| Crystal | Symmetry | System | Method | Remark | Result |
|---|---|---|---|---|---|
| Cu4Zn2Si2TeSe7 | P1 | close pair | vdW-DF-C09 | doubtful: it includes the strain energy of another functional's geometry | energy change ΔE on forming the pair from isolated defects 0.131 eV |
| triclinic Ga7N2P3As2 | P1, triclinic | - | HSE06 | - | computed largest energy gap near the Fermi level 0.732 eV; computed HOMO-LUMO gap 0.732 eV |